An O atom (bonded to 1 In and 3 Ga; 3.05 Å from the defect) at interstitial H (charge -1; as a hydroxyl; nearest metals Ga at 2.4 Å, Ga at 2.6 Å, Zn at 2.7 Å, Ga at 2.8 Å and In at 3.0 Å) in amorphous In-Ga-Zn oxide (In:Ga:Zn = 1:4:1) was studied in HSE06 on r2SCAN geometries (remark: such values missed their lab check; a learned potential made the glass; it may ionize in a larger cell; metals trap two of the electrons, and in HSE06 such forms are almost never as stable as charge +1), where its C_Q (e²qQ/h) of ¹⁷O equals 3.14 MHz.
dissociative ionization of gaseous Mo(SiH3)F5 to MoF5⁺ + SiH3 + 2e⁻ by electron impact was studied in CCSD(T)//ωB97X-D3(BJ) (remark: not checked against measurements; some of this molecule's thresholds have a large triples correction), where its thermodynamic energy threshold E_thr at 0 K equals 11.10 eV.